Calculated properties

Ti8Al4C3O (P63/mmc), temperature: 300, grain: 20
functional: DFT-r2SCAN
remark: without scattering by electrons; metallic, and in good metals electrons carry most of the heat; the lattice part leaves out scattering by electrons, so may be too high
lattice thermal conductivity in its best direction at 300 K by the Boltzmann equation in r2SCAN: 20.22 W/(m K)
mean lattice thermal conductivity with one isotope of each element at 300 K by the Boltzmann equation in r2SCAN: 19.93 W/(m K)
lattice thermal conductivity along a at 300 K by the Boltzmann equation in r2SCAN: 20.22 W/(m K)
lattice thermal conductivity along b at 300 K by the Boltzmann equation in r2SCAN: 20.22 W/(m K)
lattice thermal conductivity along c at 300 K by the Boltzmann equation in r2SCAN: 16.58 W/(m K)

MnTiO4 (P21/c)
functional: r2SCAN+U
largest atomic moment: 2.55 μB
magnetisation: 0.00 T
lead of parallel spins over the best other order: -4 meV per magnetic atom

Ni2ZrGe (Pnma)
functional: DFT-r2SCAN
density: 8.18 g/cm³
energy above competing phases: 70 meV/atom
cohesive energy: 5.32 eV/atom
states at Fermi level: 0.48 per eV per atom

βII-Li2ZnSiO4
functional: r2SCAN+U
formation energy: -2.6 eV per atom

GdNbO4 (C2/c)
functional: r2SCAN, at 300 K with vibrations
volume at 300 K with vibrations by r2SCAN: 12.86 Å³ per atom

Sr3UN4 (Fmm2)
functional: DFT-r2SCAN
lattice thermal conductivity in its best direction at 300 K by the Boltzmann equation in r2SCAN: 6.51 W/(m K)

La3Si4 (Immm)
functional: DFT-r2SCAN
bulk modulus: 78 GPa

Sr3Pd2Au3 (Cmcm)
functional: DFT-r2SCAN
shear modulus: 17 GPa
Young's modulus: 46 GPa

(01-12) HfTi2N3 surface (P-3m1)
functional: DFT-r2SCAN
surface energy: 1.5 J/m²

(001) Lu2Mo2C3 surface (C2/m)
functional: DFT-r2SCAN
surface energy: 1.8 J/m²

HfMo2 (Fd-3m), (211) surface
functional: DFT-r2SCAN
surface energy: 3.0 J/m²

AgIn3Sb2Te2 (P-4m2)
functional: HSEsol, of the electrons alone, at long wavelengths
birefringence: 0.064
refractive index: 3.371

LiSnP (R-3m)
functional: vdW-DF-cx
density: 4.23 g/cm³
energy above competing phases: -1 meV/atom
states at Fermi level: 0.07 per eV per atom

Sr4V3O10 (I4/mmm)
functional: DFT-r2SCAN
volume: 12 Å³ per atom

Y2VO5 (C2/c)
functional: r2SCAN+U
remark: the magnetic order is undecided
largest atomic moment: 0.71 μB
magnetisation: 0.10 T
lead of parallel spins over the best other order: 0.0 meV per magnetic atom

Ti3SnO8 (P2)
functional: r2SCANh, of the electrons alone, at long wavelengths
birefringence: 0.150
refractive index: 2.338

Li2HfP2 (P-3m1)
functional: Boltzmann equation in r2SCAN+rVV10
share of the lattice thermal conductivity that is tunnelling between modes at 300 K by the Boltzmann equation in r2SCAN: 1.50 %
mean width of the phonons, as a share of their frequency, at 300 K by the Boltzmann equation in r2SCAN: 1.44 %

Ba3LaO4 (C2/m)
functional: r2SCAN+rVV10
formation energy: -2.9 eV per atom

MnHfI6 (P-31c)
functional: DFT-HSE06
computed least direct gap: 2.86 eV

GdTiTaO6 (P312)
functional: DFT-HSE06
remark: the magnetic order is undecided
magnetic moment: 0.8 μB per atom

CaMg2N2 (P-3m1)
functional: DFT-r2SCAN
density: 2.97 g/cm³
energy above competing phases: -47 meV/atom
cohesive energy: 4.01 eV/atom

Hg2TeSe (P-4m2)
functional: r2SCAN+rVV10
volume: 32 Å³ per atom

Ti6Ni7 (R-3m)
functional: r2SCAN, from the optical spectrum
plasma energy of the free electrons: 2.26 eV

LaAgO2 (R-3m)
functional: DFT-r2SCAN
bulk modulus: 99 GPa